Calculated properties

formula  space group  system  functional  volume [Å³ per atom]
W3SnS7Se  P3m1  -  rVV10  20.0
PbCdSSe  P63mc  at 1 GPa  rVV10  28.7